Calculations on a Ga atom (bonded to 4 O at 1.84 to 1.91 Å) in InGaZnO4 (amorphous, quench rate = 270 K/ps) (sample 6, generated by quenching, no defect introduced) with HSE06 on r²SCAN geometries (remark: such values missed their lab check; a learned potential made the glass) yield a quadrupole coupling C_Q of ⁷¹Ga of 14.2 MHz.